Calculated properties

DFT-PBE gives Al5GaP6 (space group P31m) a lowest Γ-point phonon frequency excluding acoustic modes (imaginary reported as negative) of 97.74 cm^-1.

DFT-PBE predicts that yttrium chromite (space group R-3c, No. 167) has a volume of 11 Å3/atom.